{"formula": "amorphous In-Ga-Zn oxide (In:Ga:Zn = 1:3:2)", "case": "O atom (bonded to 2 In and 2 Ga; 3.02 Å from the defect) at an O vacancy (charge 0; the missing O was bonded to 2 Ga and 1 Zn; nearest metals Ga at 1.5 Å, Ga at 1.5 Å, Zn at 2.0 Å, Ga at 2.9 Å and Zn at 3.5 Å)", "xc": "r2SCAN meta-GGA", "remark": "such values missed their lab check; a learned potential made the glass", "oxygen-17 quadrupolar coupling C_Q [MHz]": -3.76, "asymmetry ηQ of the quadrupole coupling tensor": 0.39}
{"formula": "amorphous In-Ga-Zn oxide (In:Ga:Zn = 2:1:3)", "case": "O atom (bonded to 2 Ga and 1 Zn; 3.07 Å from the defect) at an O vacancy holding one H (charge +1; as H on metal; the missing O was bonded to 2 In and 2 Zn; nearest metals Zn at 2.0 Å, In at 2.3 Å, In at 2.3 Å, Zn at 3.0 Å and Zn at 3.1 Å)", "xc": "LAK on r2SCAN geometries", "remark": "such values missed their lab check; a learned potential made the glass", "oxygen-17 quadrupolar coupling C_Q [MHz]": 4.84}
{"formula": "amorphous In-Ga-Zn oxide (In:Ga:Zn = 1:3:6)", "case": "O atom (bonded to 1 Ga and 3 Zn; 3.77 Å from the defect) at an O vacancy holding one H (charge +1; as H on metal; the missing O was bonded to 1 Ga and 3 Zn; nearest metals Zn at 1.6 Å, Ga at 2.3 Å, Zn at 2.5 Å, Ga at 3.0 Å and Zn at 3.2 Å)", "xc": "HSE06 on r2SCAN geometries", "remark": "such values missed their lab check; a learned potential made the glass", "oxygen-17 quadrupolar coupling C_Q [MHz]": -3.26}
{"formula": "amorphous In-Zn oxide (In:Zn = 1:1)", "case": "O atom (bonded to 2 In and 2 Zn at 1.98 to 2.24 Å), defect-free, quenched sample 5", "xc": "HSE06 on r2SCAN geometries", "remark": "such values missed their lab check; a learned potential made the glass", "oxygen-17 quadrupolar coupling C_Q [MHz]": -4.43}
{"formula": "amorphous oxide of In and Ga in the atomic ratio 1:5", "case": "O atom (bonded to 1 In and 2 Ga; 3.20 Å from the defect) at an O vacancy (charge +2; the missing O was bonded to 3 Ga; nearest metals Ga at 1.6 Å, Ga at 2.0 Å, Ga at 2.1 Å, In at 2.9 Å and Ga at 3.6 Å)", "xc": "r2SCAN meta-GGA", "remark": "such values missed their lab check; a learned potential made the glass", "oxygen-17 quadrupolar coupling C_Q [MHz]": 4.96, "asymmetry ηQ of the quadrupole coupling tensor": 0.29}
{"formula": "amorphous oxide of In and Ga in the atomic ratio 2:1", "case": "O atom (bonded to 4 In; 2.69 Å from the defect) at interstitial H (charge -1; as a hydroxyl; nearest metals In at 2.5 Å, In at 2.7 Å, In at 2.7 Å, In at 2.7 Å and In at 2.8 Å)", "xc": "r2SCAN meta-GGA", "remark": "such values missed their lab check; a learned potential made the glass; metals trap two of the electrons, and in HSE06 such forms are almost never as stable as charge +1; includes a lasting rearrangement of the glass", "oxygen-17 quadrupolar coupling C_Q [MHz]": 3.84, "asymmetry ηQ of the quadrupole coupling tensor": 0.39}
{"formula": "amorphous oxide of In and Ga in the atomic ratio 1:1", "case": "O atom (bonded to 3 In and 1 Ga at 1.84 to 2.32 Å), defect-free, quenched sample 6", "xc": "r2SCAN meta-GGA", "remark": "such values missed their lab check; a learned potential made the glass", "oxygen-17 quadrupolar coupling C_Q [MHz]": 2.66, "asymmetry ηQ of the quadrupole coupling tensor": 0.48}
{"formula": "amorphous indium gallium zinc oxide with an atomic ratio of In:Ga:Zn = 3:1:2", "case": "O atom (bonded to 1 In and 2 Ga; 3.17 Å from the defect) at an O vacancy holding two H (charge +2; as one H on metal and a hydroxyl; the missing O was bonded to 1 In and 2 Zn; nearest metals Zn at 1.9 Å, Zn at 2.0 Å, In at 2.1 Å, In at 3.3 Å and Ga at 3.4 Å)", "xc": "r2SCAN meta-GGA", "remark": "such values missed their lab check; a learned potential made the glass", "oxygen-17 quadrupolar coupling C_Q [MHz]": 5.19, "asymmetry ηQ of the quadrupole coupling tensor": 0.26}
{"formula": "amorphous oxide of Ga and Zn in the atomic ratio 2:1", "case": "O atom (bonded to 3 Ga; 2.91 Å from the defect) at an O vacancy with one H 3.0 Å away (charge -1; as H on metal; the missing O was bonded to 2 Ga and 2 Zn; the metals nearest to the vacant site are Ga at 1.1 Å, Ga at 1.7 Å, Zn at 2.5 Å, Ga at 3.2 Å and Zn at 3.4 Å)", "xc": "r2SCAN meta-GGA", "remark": "such values missed their lab check; a learned potential made the glass; metals trap two of the electrons; includes a lasting rearrangement of the glass", "oxygen-17 quadrupolar coupling C_Q [MHz]": 4.77, "asymmetry ηQ of the quadrupole coupling tensor": 0.16}
{"formula": "amorphous oxide of Ga and Zn in the atomic ratio 1:5", "case": "O atom (bonded to 1 Ga and 3 Zn; 2.99 Å from the defect) at an O vacancy (charge +2; the missing O was bonded to 1 Ga and 3 Zn; nearest metals Zn at 2.2 Å, Zn at 2.4 Å, Zn at 2.8 Å, Ga at 2.9 Å and Ga at 3.1 Å)", "xc": "r2SCAN meta-GGA", "remark": "such values missed their lab check; a learned potential made the glass; includes a lasting rearrangement of the glass", "oxygen-17 quadrupolar coupling C_Q [MHz]": 3.94, "asymmetry ηQ of the quadrupole coupling tensor": 0.48}
{"formula": "amorphous oxide of In and Zn in the atomic ratio 5:1", "case": "O atom (bonded to 4 In at 2.11 to 2.29 Å), defect-free, quenched sample 3", "xc": "r2SCAN meta-GGA", "remark": "such values missed their lab check; a learned potential made the glass; the sign means little, as η is near 1", "oxygen-17 quadrupolar coupling C_Q [MHz]": -1.49, "asymmetry ηQ of the quadrupole coupling tensor": 0.95}
{"formula": "amorphous indium gallium zinc oxide with an atomic ratio of In:Ga:Zn = 1:4:1", "case": "O atom (bonded to 3 Ga; 3.31 Å from the defect) at an O vacancy holding one H (charge -1; as H on metal; the missing O was bonded to 2 Ga and 1 Zn; nearest metals Ga at 1.3 Å, Ga at 1.7 Å, Zn at 2.1 Å, Ga at 3.0 Å and Ga at 3.5 Å)", "xc": "LAK on r2SCAN geometries", "remark": "such values missed their lab check; a learned potential made the glass; metals trap two of the electrons, and in HSE06 such forms are almost never as stable as charge +1", "oxygen-17 quadrupolar coupling C_Q [MHz]": 5.58}
{"formula": "amorphous oxide of In and Zn in the atomic ratio 1:5", "case": "O atom (bonded to 4 Zn; 2.61 Å from the defect) at an O vacancy holding one H (charge +1; as H on metal; the missing O was bonded to 4 Zn; nearest metals Zn at 1.9 Å, Zn at 2.0 Å, Zn at 2.2 Å, Zn at 2.3 Å and Zn at 2.7 Å)", "xc": "r2SCAN meta-GGA", "remark": "such values missed their lab check; a learned potential made the glass", "oxygen-17 quadrupolar coupling C_Q [MHz]": -3.17, "asymmetry ηQ of the quadrupole coupling tensor": 0.73}
{"formula": "amorphous InGaZnO4 generated with a cooling rate of 3 K/ps", "case": "O atom (bonded to 2 Ga and 1 Zn; 2.84 Å from the defect) at an O vacancy holding one H (charge +1; as H on metal; the missing O was bonded to 1 In, 1 Ga and 1 Zn; nearest metals Ga at 1.9 Å, Zn at 1.9 Å, In at 2.2 Å, Ga at 3.5 Å and Ga at 3.5 Å)", "xc": "r2SCAN meta-GGA", "remark": "such values missed their lab check; a learned potential made the glass", "oxygen-17 quadrupolar coupling C_Q [MHz]": 5.27, "asymmetry ηQ of the quadrupole coupling tensor": 0.35}
{"formula": "amorphous indium gallium zinc oxide with an atomic ratio of In:Ga:Zn = 4:1:1", "case": "O atom (of a hydroxyl; neighbours Zn at 2.12 Å (which has 5 O), In at 2.18 Å (5 O), In at 2.34 Å (6 O); H at 0.987 Å; 0.99 Å from the defect) at interstitial H (charge +1; as a hydroxyl; nearest metals In at 2.5 Å, Zn at 2.5 Å, In at 2.6 Å, In at 2.8 Å and In at 3.0 Å)", "xc": "HSE06 on r2SCAN geometries", "remark": "such values missed their lab check; a learned potential made the glass", "oxygen-17 quadrupolar coupling C_Q [MHz]": -4.39, "asymmetry ηQ of the quadrupole coupling tensor": 0.62}
{"formula": "amorphous oxide of In and Zn in the atomic ratio 2:1", "case": "O atom (bonded to 1 In and 3 Zn at 1.99 to 2.15 Å), defect-free, quenched sample 5", "xc": "r2SCAN meta-GGA", "remark": "such values missed their lab check; a learned potential made the glass", "oxygen-17 quadrupolar coupling C_Q [MHz]": -3.21, "asymmetry ηQ of the quadrupole coupling tensor": 0.47}
{"formula": "amorphous indium gallium zinc oxide with an atomic ratio of In:Ga:Zn = 2:3:1", "case": "O atom (bonded to 2 In and 1 Ga; 2.68 Å from the defect) at an O vacancy holding two H (charge 0; as two H on metals; the missing O was bonded to 2 In and 2 Ga; nearest metals Ga at 2.2 Å, In at 2.3 Å, In at 2.4 Å, Ga at 2.5 Å and In at 3.4 Å)", "xc": "LAK on r2SCAN geometries", "remark": "such values missed their lab check; a learned potential made the glass", "oxygen-17 quadrupolar coupling C_Q [MHz]": 5.21}
{"formula": "amorphous oxide of Ga and Zn in the atomic ratio 1:2", "case": "O atom (bonded to 4 Zn at 1.90 to 2.04 Å), defect-free, quenched sample 4", "xc": "HSE06 on r2SCAN geometries", "remark": "such values missed their lab check; a learned potential made the glass", "oxygen-17 quadrupolar coupling C_Q [MHz]": 1.99}
{"formula": "amorphous In-Ga-Zn oxide (In:Ga:Zn = 3:1:1)", "case": "O atom (bonded to 2 In and 2 Ga at 1.86 to 2.33 Å), defect-free, quenched sample 5", "xc": "HSE06 on r2SCAN geometries", "remark": "such values missed their lab check; a learned potential made the glass", "oxygen-17 quadrupolar coupling C_Q [MHz]": -3.19}
{"formula": "amorphous Ga-Zn oxide (Ga:Zn = 1:1)", "case": "O atom (bonded to 2 Ga and 1 Zn at 1.85 to 2.03 Å), defect-free, quenched sample 4", "xc": "r2SCAN meta-GGA", "remark": "such values missed their lab check; a learned potential made the glass", "oxygen-17 quadrupolar coupling C_Q [MHz]": 3.30, "asymmetry ηQ of the quadrupole coupling tensor": 0.40}
{"formula": "amorphous indium gallium zinc oxide with an atomic ratio of In:Ga:Zn = 10:1:1", "case": "O atom (bonded to 3 In; 3.27 Å from the defect) at interstitial H (charge -1; as H on metal; nearest metals Ga at 1.6 Å, In at 2.9 Å, In at 3.1 Å, Zn at 3.2 Å and In at 3.3 Å)", "xc": "LAK on r2SCAN geometries", "remark": "such values missed their lab check; a learned potential made the glass; the structure isn't a minimum in HSE06; usually not the lowest form at this charge", "oxygen-17 quadrupolar coupling C_Q [MHz]": 5.23}
{"formula": "amorphous In-Zn oxide (In:Zn = 1:3)", "case": "O atom (bonded to 1 In and 3 Zn at 1.94 to 2.24 Å), defect-free, quenched sample 5", "xc": "HSE06 on r2SCAN geometries", "remark": "such values missed their lab check; a learned potential made the glass", "oxygen-17 quadrupolar coupling C_Q [MHz]": -2.71}
{"formula": "amorphous indium gallium zinc oxide with an atomic ratio of In:Ga:Zn = 2:1:2", "case": "O atom (bonded to 2 In and 1 Zn; 3.99 Å from the defect) at an O vacancy holding one H (charge -1; as H on metal; the missing O was bonded to 1 In, 1 Ga and 1 Zn; nearest metals Ga at 1.5 Å, Zn at 1.9 Å, In at 2.0 Å, Zn at 3.4 Å and Zn at 3.7 Å)", "xc": "r2SCAN meta-GGA", "remark": "such values missed their lab check; a learned potential made the glass; it may ionize in a larger cell; metals trap two of the electrons, and in HSE06 such forms are almost never as stable as charge +1", "oxygen-17 quadrupolar coupling C_Q [MHz]": 4.90, "asymmetry ηQ of the quadrupole coupling tensor": 0.77}
{"formula": "amorphous In-Ga-Zn oxide (In:Ga:Zn = 5:1:6)", "case": "O atom (bonded to 2 In and 1 Ga; 3.44 Å from the defect) at interstitial H (charge -1; as a hydroxyl; nearest metals Zn at 2.5 Å, Zn at 2.6 Å, Ga at 2.7 Å, In at 2.7 Å and In at 2.8 Å)", "xc": "r2SCAN meta-GGA", "remark": "such values missed their lab check; a learned potential made the glass; it may ionize in a larger cell; metals trap two of the electrons, and in HSE06 such forms are almost never as stable as charge +1; includes a lasting rearrangement of the glass", "oxygen-17 quadrupolar coupling C_Q [MHz]": 4.67, "asymmetry ηQ of the quadrupole coupling tensor": 0.44}
{"formula": "amorphous indium gallium zinc oxide with an atomic ratio of In:Ga:Zn = 1:2:1", "case": "O atom (bonded to 1 Ga and 3 Zn; to 1 Ga and 2 Zn without the defect; 3.02 Å from the defect) at interstitial H (charge -1; as a hydroxyl; nearest metals Zn at 2.3 Å, Zn at 2.4 Å, Zn at 2.6 Å, Ga at 2.8 Å and Ga at 3.5 Å)", "xc": "HSE06 on r2SCAN geometries", "remark": "such values missed their lab check; a learned potential made the glass; metals trap two of the electrons, and in HSE06 such forms are almost never as stable as charge +1; includes a lasting rearrangement of the glass", "oxygen-17 quadrupolar coupling C_Q [MHz]": 2.90}
{"formula": "amorphous oxide of Ga and Zn in the atomic ratio 5:1", "case": "O atom (bonded to 2 Ga and 1 Zn at 1.82 to 1.99 Å) (the lower in coupling of 2 such), defect-free, quenched sample 3", "xc": "HSE06 on r2SCAN geometries", "remark": "such values missed their lab check; a learned potential made the glass", "oxygen-17 quadrupolar coupling C_Q [MHz]": 5.88}
{"formula": "amorphous indium gallium zinc oxide with an atomic ratio of In:Ga:Zn = 3:2:1", "case": "O atom (bonded to 3 In and 1 Ga; 2.95 Å from the defect) at an O vacancy holding two H (charge 0; as two H on metals; the missing O was bonded to 2 In and 1 Ga; nearest metals Ga at 2.0 Å, In at 2.0 Å, In at 2.2 Å, Ga at 3.2 Å and Ga at 3.4 Å)", "xc": "HSE06 on r2SCAN geometries", "remark": "such values missed their lab check; a learned potential made the glass", "oxygen-17 quadrupolar coupling C_Q [MHz]": 3.64}
{"formula": "amorphous In-Ga oxide (In:Ga = 1:2)", "case": "O atom (bonded to 4 Ga at 1.90 to 2.17 Å), defect-free, quenched sample 5", "xc": "HSE06 on r2SCAN geometries", "remark": "such values missed their lab check; a learned potential made the glass", "oxygen-17 quadrupolar coupling C_Q [MHz]": -3.12}
{"formula": "amorphous Ga2O3 (a-Ga2O3)", "case": "O atom (bonded to 3 Ga; 3.57 Å from the defect) at interstitial H (charge -1; as H on metal; nearest metals Ga at 1.7 Å, Ga at 1.8 Å, Ga at 2.6 Å, Ga at 2.9 Å and Ga at 3.2 Å)", "xc": "HSE06 on r2SCAN geometries", "remark": "such values missed their lab check; a learned potential made the glass; usually not the lowest form at this charge", "oxygen-17 quadrupolar coupling C_Q [MHz]": 4.97}
{"formula": "amorphous indium gallium zinc oxide with an atomic ratio of In:Ga:Zn = 5:1:3", "case": "O atom (bonded to 2 In and 2 Zn at 1.97 to 2.09 Å), defect-free, quenched sample 5", "xc": "r2SCAN meta-GGA", "remark": "such values missed their lab check; a learned potential made the glass; the sign means little, as η is near 1", "oxygen-17 quadrupolar coupling C_Q [MHz]": 2.39, "asymmetry ηQ of the quadrupole coupling tensor": 0.95}
{"formula": "amorphous oxide of In and Ga in the atomic ratio 3:1", "case": "O atom (bonded to 2 In and 1 Ga at 1.90 to 2.18 Å) (the higher in coupling of 2 such), defect-free, quenched sample 8", "xc": "HSE06 on r2SCAN geometries", "remark": "such values missed their lab check; a learned potential made the glass", "oxygen-17 quadrupolar coupling C_Q [MHz]": 4.99}